Simulation summary

[binary-encounter-Bethe (BEB) theory on G0W0 levels//ωB97X-D3(BJ)] gaseous SiH(OH)3, name: trihydroxysilane (remark: not checked against measurements): Maxwellian electron-impact ionization rate coefficient at Te = 2 eV = 7.8e-17 m³/s, Maxwellian electron-impact ionization rate coefficient at Te = 3 eV = 9.2e-16 m³/s, Maxwellian electron-impact ionization rate coefficient at Te = 5 eV = 7.9e-15 m³/s, Maxwellian electron-impact ionization rate coefficient at Te = 10 eV = 5e-14 m³/s
[r²SCAN ΔSCF on r²SCAN+rVV10 geometries] bare α-quartz SiO2(0001), closed by siloxane bridges, Cl atom (in Cl3Hf; bonded to Hf; Cl-Hf 2.37 Å) of the adsorbed product of the step HfCl4 → HfCl3* + Cl*, coverage 0.70 per nm² (remark: not checked against measurements; the product may have lower forms): Cl 2p3/2 binding energy shift relative to Cl bonded to Hf in gas-phase HfCl4 = -1.98 eV, initial-state contribution to the chlorine 2p3/2 chemical shift from chlorine bonded to hafnium in HfCl4 vapour = -1.25 eV, final-state contribution to the Cl 2p3/2 core-level shift relative to Cl bonded to Hf in gas-phase HfCl4 = -0.73 eV
[RPBE] Ge diffusion along the coincidence interface between Cu (111) and the Ta-terminated (0001) face of WC-type TaN, matched at 4:3 surface cells, rotated by 30°, TaN strained by -0.6% and -0.6% (remark: the same calculation in r2SCAN missed its lab check; an idealized interface): substitutional germanium energy relative to the most stable germanium state there = 0.00 eV, energy difference between the substitutional Ge–vacancy pair on Cu sites and the most stable state of Ge there = 0.30 eV, relative energy of the Ge interstitial or interstitialcy, referenced to the most stable Ge state there = 0.52 eV
[harmonic transition-state theory on RPBE//rev-vdW-DF2] reaction Si2H6* → SiH3SiH2* + H* on Si-terminated NiSi2(111) precovered with 7.8 CO per nm², 1.15 nm² cell (remark: the layer has a lower arrangement that the search missed; the surface itself rearranges; counts from the reactant's rearranged layer; the top may be too high, as its layer is in a higher form than the reactant's; the layer is metastable; any barrier to entering the layer is left out; only an estimate, as no saddle converged): log10 of the reactive sticking coefficient at 300 °C, neglecting site blocking by the layer = -13.7
[ωB97M-V//ωB97X-D3(BJ)] electron-induced gas-phase heterolytic cleavage of ScCl2(NiPr2) to ScCl2⁻ and NiPr2⁺ with rearrangement of the cation (remark: not checked against measurements): minimum energy thermochemically required for the reaction at 0 K = 6.97 eV
[RPBE//rev-vdW-DF2] SiH3N(CH3)2/Si-terminated NbSi2(10-12) with an Br precoverage of 6.5 nm⁻², 1.53 nm² cell (remark: the same calculation in rev-vdW-DF2 missed its lab check on clean surfaces; the surface itself rearranges; an adsorbed state may be short-lived; it may split as it lands; it binds differently on the clean surface): change in adsorption energy relative to the clean surface (positive = weaker binding) = 0.72 eV
[r2SCAN] ferroelectric LiTaO3 (space group R3c), Re on Li's site (remark: this charge state isn't settled): nearest-neighbour distance dNN of Re (neighbour: O), charge +3 = 2.03 angstrom, Re off-site displacement, q = +3 = 0.20 angstrom, nearest-neighbour distance dNN of Re (neighbour: O), charge +2 = 2.07 angstrom, Re off-site displacement, q = +2 = 0.38 angstrom, nearest-neighbour distance dNN of Re (neighbour: O), charge 0 = 2.14 angstrom, Re off-site displacement, q = 0 = 0.47 angstrom
[r²SCAN ΔSCF on r²SCAN+rVV10 geometries] clean Ge(100)-p(2×2) with buckled dimers, C atom (bonded to 3 H and C) of intact adsorbed BuSH, coverage 0.78 per nm² (remark: not checked against measurements): core-level C 1s binding-energy shift (relative to C bonded to 3 H and C in gaseous BuSH) = -1.03 eV, initial-state part of the C 1s shift (relative to C bonded to 3 H and C in gaseous BuSH) = 0.73 eV, final-state (screening) part of the C 1s shift (relative to C bonded to 3 H and C in gaseous BuSH) = -1.76 eV
[HSE06] w-ZnS:Ca with Ca at 8.33% of cation sites, stress-free, one quasi-random Zn44Ca4S48 cell, single domain (remark: not checked against measurements): piezoelectric strain coefficient d33 = 6.4 pm/V, piezoelectric strain coefficient d31 = -2.8 pm/V, piezoelectric strain coefficient d15 = -4.3 pm/V, d33,f of a substrate-clamped film along the c axis = 4.00 pm/V
[B3LYP-D4/C-PCM] breaking of the W-O bond in a cluster model of WO3, WO2(OH)-OWO2OH, on reaction with HBr in the aqueous phase, 3 further explicit waters, etchant at 1 mol/L, its parts already together, a path on which the metal first binds the new group (remark: this method missed its lab check; the metal has fewer neighbors than in many solids, so may react far more easily than its film; the metal may hold too few waters; ωB97M-V's barriers on metals are below measured ones; forms with a further bridge, which can be much lower, were left out): Gibbs free energy at 25 °C of the upper point relative to the lower point (points taken from the ωB97M-V barrier) = 49.3 kJ/mol
[HSE06-D3(BJ)//r²SCAN+rVV10] δ-ZnCl2 (100) slab, reaction ZnI2* → Zn vacancy + ZnI2(g) at a top Zn atom (originally bonded to 4 Cl), 1.82 nm² cell (remark: not checked against measurements): desorption energy of the volatile etch product = 2.68 eV
[rev-vdW-DF2] reaction Rh(EtCp)* → Rh(cyclo[C(CHCH3)CHCHCHCH])* + H* on Rh(100) (remark: this method missed its lab check): ETS − EIS, with the adsorbed reactant as initial state = 0.84 eV